r2SCAN+rVV10 gives polar orthorhombic (Pca21) ZrO2 with Sr on 3.12% of the cation sites and compensating vacancies on 1.56% of the O sites (clamped to the polar phase's (111) plane at -2% biaxial strain, in its own lowest orientation, one quasi-random Zr31SrO63 cell) (remark: not checked against measurements) a calculated band gap (counting any defect levels) of 4.0 eV.
HSE06 on r2SCAN+rVV10 geometries gives ZB Zn0.67Mg0.33O containing 16.7% beryllium (cation basis) (stress-free, one quasi-random Zn24Mg16Be8O48 cell) (remark: this method missed its lab check) a calculated band gap (counting any defect levels) of 3.7 eV.
HSE06 on r2SCAN+rVV10 geometries gives a parallel bilayer of MgCl2 on H-MoTe2 in AbA CaB stacking (sites lettered from the bottom, anions in capitals, strained to a common lattice) (remark: not checked against measurements) a calculated band gap of 1.4 eV.
HSE06 on r2SCAN+rVV10 geometries gives ZrO2 (polar orthorhombic, Pca2_1) co-doped with La on 6.25% and Y on 6.25% of cation sites, with charge-compensating vacancies on 3.12% of the O sublattice (stress-free, one quasi-random Zr28La2Y2O62 cell) (remark: not checked against measurements; the polar phase is strongly distorted) a calculated band gap (counting any defect levels) of 5.2 eV.